Calculated properties

According to r2SCAN, a Si dangling bond (backed by three O) with added Br near the interface of SiO2 on the polar faces of 4H-SiC (4.6 Å into the amorphous SiO2 from interface 1, the Si face, (0001), of 4H-SiC against SiO2) (remark: one site in one model; shallow levels aren't counted; a lower structure may be missing) has a stable charge state q for all Fermi levels in the 4H-SiC gap of 0.00 e. According to LAK on r²SCAN geometries, a Ga atom (bonded to 4 O; 3.63 Å from the defect) at interstitial H (charge -1; as H on metal; nearest metals Zn at 1.8 Å, Ga at 1.8 Å, Zn at 2.2 Å, Zn at 2.5 Å and Zn at 2.7 Å) in amorphous InGaZnO_x (In/Ga/Zn molar ratio 1/1/4) (remark: such values missed their lab check; a learned potential made the glass; usually not the lowest form at this charge; the sign means little, as η is near 1) has a ⁷¹Ga QCC (C_Q) of -11.4 MHz. According to r²SCAN+rVV10, the band of the antisymmetric C-H stretch of CH3 bonded to Al (2 modes per cell) at the reacting site after the step AlMe3 → AlMe2* + Me* on clean Rh(111) (cell area 1.0 nm²) (remark: such values missed their lab check in r2SCAN+rVV10; the product may have lower forms) has an intensity-weighted average harmonic wavenumber of 3094 1/cm, a fundamental frequency in the Morse oscillator model of 2967 1/cm and a harmonic frequency of the deuterated isotopologue (D replacing H) of 2288 1/cm. According to HSE06-D3(BJ)//r²SCAN+rVV10 with a CCSD(T) cluster correction, the reaction Si-H* + SiH2Me2 → Si-SiHMe2* + H2 (ligand exchange on a hydrogen-ended surface) on Si(100)-(2×1):H (one H per dimer atom) (1.18 nm² supercell) (remark: not checked against measurements) has an activation energy from the adsorbed state of 2.62 eV, a transition-state energy relative to the separated reactants of 2.27 eV, a reverse energy barrier from the product state before desorption of 2.56 eV and an effective activation barrier E_eff (maximum height of any state above any preceding state, desorption included) of 2.62 eV.